## amorphous InGaZnO4 of low density (5.53 g/cm³), O atom (bonded to 2 In and 2 Zn; 3.28 Å from the defect) at an O vacancy holding one H (charge -1; as H on metal; the missing O was bonded to 3 In and 1 Ga; nearest metals Zn at 1.4 Å, In at 1.8 Å, In at 2.3 Å, Ga at 3.0 Å and Ga at 3.5 Å)
HSE06 on r²SCAN geometries results
remark: such values missed their lab check; a learned potential made the glass; metals trap two of the electrons, and in HSE06 such forms are almost never as stable as charge +1; includes a lasting rearrangement of the glass
quadrupole coupling C_Q of ¹⁷O: 2.88 MHz